First-principles data

[N12] Pt₈Sc₂P (P4/mmm, #123), P = 4.5 GPa: theoretical bandgap energy = 0.00 eV
[HSE] Hg₂Cd₃S₄Se (I4̄m2, #119): theoretical bandgap energy = 1.04 eV